Simulation summary

## Cs2AuCl (space group P4/mmm, #123)
GGA-PBEsol results
remark: without LO-TO splitting
top zone-centre optical mode: 112 1/cm

## BaAgZn2 (space group R-3m, #166)
PET-OMAD-S (machine-learned potential) results
remark: without LO-TO splitting
top zone-centre optical mode: 175 1/cm

## Ca2LaTaO6 (space group P21/c, #14)
r²SCAN results
remark: without LO-TO splitting
top zone-centre optical mode: 763 1/cm

## Sn3AuN (space group Pm-3m, #221)
HSE results
remark: without LO-TO splitting
top zone-centre optical mode: 154 1/cm

## TiAlC2 (space group P4/mmm, #123)
r²SCAN results
remark: without LO-TO splitting
top zone-centre optical mode: 609 1/cm

## La2Ni (space group I4/mcm, #140)
GGA-PBEsol results
remark: without LO-TO splitting
top zone-centre optical mode: 110 1/cm

## TiSe3 (space group Cmcm, #63), same cell size and shape as TiS3
rVV10 results
remark: without LO-TO splitting
top zone-centre optical mode: 312 1/cm

## La2Ni3Ge (space group P-6m2, #187), (0001) in-plane biaxial strain of +1%
MACE-MPA-0 (machine-learned potential) results
remark: without LO-TO splitting
top zone-centre optical mode: 199 1/cm

## MgLaY (space group I4mm), +1.12% shear strain between [110] and [001]
r²SCAN results
remark: without LO-TO splitting
top zone-centre optical mode: 221 1/cm

## Mo6PtAg (space group Pm-3)
EAM (force field) results
remark: without LO-TO splitting
top zone-centre optical mode: 332 1/cm

## NaCuGa2O4 (space group P-6m2, #187)
r²SCAN results
remark: without LO-TO splitting
top zone-centre optical mode: 737 1/cm

## Ga3Al2P2Sb3 (space group R3m, #160), +6.75% shear, axes [11-20] and [1-100]
GGA-PBEsol results
remark: without LO-TO splitting
top zone-centre optical mode: 409 1/cm